Computed values

## hydrogen interstitial (H_i) in a-In-Ga-Zn-O with In:Ga:Zn = 2:2:1
HSE06 hybrid DFT results
remark: a learned potential made the glass; the activation energy is too high, to judge by measurements
sample-to-sample standard deviation of the long-range migration barrier out of the deepest site, charge state +1: 0.15 eV